First-principles data

* Li3RhO4 (Cmmm): LAK (remark: not the ground state; doubtful: it includes the strain energy of another functional's geometry) formation energy from the elements -1.72 eV/atom
* Sr2Ag3In (Cm), at 2 GPa: DFT (r2SCAN) DOS near EF (about ±0.2 eV) 0.560 states/eV per atom